Computed values

## amorphous InGaZnO4 (cooled at 3 K/ps), 14 O atoms (those within 4 Å of the defect) at an O vacancy holding one H (charge -1; as H on metal; the missing O was bonded to 2 In, 1 Ga and 1 Zn; nearest metals Zn at 1.7 Å, Ga at 1.7 Å, In at 2.0 Å, In at 2.3 Å and Zn at 3.2 Å)
r²SCAN results
remark: not checked against measurements; a learned potential made the glass; it may ionize in a larger cell; metals trap two of the electrons, and in HSE06 such forms are almost never as stable as charge +1; without the cell's charged background, about 0.2 eV higher per unit of positive charge
mean initial-state O 1s binding-energy shift (relative to the same atoms without the defect): -0.10 eV

## amorphous HfO2 surface bearing 6.7 OH groups per nm², reaction Hf(NEtMe)4 → HfC12H32N4(H)* (in which the surface's O-H bond parts, with what it took from the surface in brackets; Hf(NEtMe)4 = tetrakis(ethylmethylamido)hafnium) at a full inhibitor layer of trimethoxy(propyl)silane (bound by Si(nPr)(OMe)3 + H* → SiC5H13O2* + CH4O; 2.5 per nm²), surface cell area 1.19 nm²
r2SCAN+rVV10 results
remark: an unconfirmed saddle; one patch of a glass that a learned potential made
reacting N-H distance at the transition state: 1.38 Å
reacting O-H distance at the transition state: 1.27 Å
reacting Hf-O distance at the transition state: 4.48 Å

## amorphous SiO2 surface bearing 4.1 OH groups per nm², reaction O-H* + HfI4 → O-HfI3* + HI at a full inhibitor layer of acetic acid (bound by AcOH + OH* → C2H3O2* + H2O; 3.4 per nm²), less one molecule per cell,, lateral cell area 1.45 nm², under 10 Pa of gas
transition-state theory on HSE06-D3(BJ)//r2SCAN+rVV10 results
remark: not checked against measurements; one patch of a glass that a learned potential made; the separated products may be too high; the slab has a lower form; with estimated vibrations
log10 of the rate constant of desorption of the gaseous product in s⁻¹ (250 °C): 13.0

## amorphous Si3N4 surface with 4.3 NH2 nm⁻² and 4.3 NH nm⁻², bis(tert-butylimido)bis(dimethylamido)molybdenum adsorbed on a full inhibitor layer of acetic acid (bound by AcOH + NH2* → C2H3O2* + NH3; 4.3 per nm²), less one molecule per cell,, surface cell area 1.16 nm²
HSE06-D3(BJ)//r2SCAN+rVV10 results
remark: not checked against measurements; one patch of a glass that a learned potential made; the slab has a lower form
molecular adsorption energy (negative if bound): -1.03 eV

## pristine anatase TiO2(101), surface Ti atom (bonded to 5 O, and to N of the adsorbate; 0.8 Å below the adsorbate-free surface's top heavy atom; one of 2 alike) beside the adsorbed product of the step Hf(NMe2)4 → Hf(NMe2)3* + NMe2*, adsorbate coverage of 0.86 per nm²
PBEsol ΔSCF on r2SCAN+rVV10 geometries results
remark: its lab check passed, but had no case like this; the product may have lower forms; less sure, as electrons probably drifted into a level that the hole pulls down; less sure for a transition metal in a compound
core-level Ti 2p3/2 binding-energy shift (relative to the substrate's own line): -0.22 eV

## the reaction AlF3* → AlF2* + F* on Rh(111)
optB88-vdW//rev-vdW-DF2 results
remark: the same calculation in rev-vdW-DF2 missed its lab check
activation barrier from the adsorbed reactant: 1.19 eV
energy of the transition state relative to the gas-phase reactant: -0.13 eV

## the gas-phase dissociative ionization e⁻ + SiMeCl3 → SiCl3⁺ + CH3 + 2 e⁻
ωB97M-V//ωB97X-D3(BJ) results
remark: not checked against measurements
thermochemical threshold energy at 0 K: 11.83 eV

## diamond cubic elemental silicon (#227), Tl substitutional, charge 0, spin 1/2, about C3v symmetry, nucleus: Si with 3 Si at 2.32 to 2.35 Å and 1 Tl at 2.53 Å, 4.14 Å from the atom with the most spin, mean of 3 alike
DD-PBE0 on HSE06 geometries results
remark: probably depends on the cell's size; the isotropic part lacks core polarization
isotropic ²⁹Si hyperfine coupling a: 1.92 MHz
axial ²⁹Si hyperfine coupling b (A∥ = a + 2b): -3.13 MHz

## Ru(Me-amd)2(CO)2 adsorbed on Ru(10-11), Me-amd: N,N'-dimethylacetamidinate
rev-vdW-DF2 results
remark: this method missed its lab check; some starts fell apart, so it may be short-lived
adsorption energy (negative if bound): -5.37 eV
formation energy (against Ru(s), CH4(g), NH3(g), H2O(g) and H2(g)): 7.77 eV

## H2O on θ-TaN(0001), clean Ta-terminated slab, molecular adsorption, coverage 1.12 nm⁻²
r2SCAN+rVV10 results
remark: the surface is metastable, as it has a lower form; at best metastable, as a reacted form is lower in r2SCAN+rVV10
net Bader charge on the adsorbate: -0.02 e
work function change on adsorption: -0.77 eV

## Mo(110) slab with a p(2×1) array of O adatoms in threefold-coordinated hollows (½ monolayer), reacted trisilylamine (split into H6NSi3 (on Mo and O) and 3 × H (on Mo)), adsorbate coverage of 0.89 per nm²
r2SCAN on r2SCAN+rVV10 geometries results
remark: other products may be lower
work function with the adsorbate: 4.54 eV

## AuAl2 (Fm-3m), interstitial F, most stable site, F taken from F2 gas
PBEsol on rescaled r2SCAN geometries results
remark: not checked against measurements
solution energy (without zero-point energy): -1.66 eV
solution energy (with zero-point energy from r2SCAN): -1.63 eV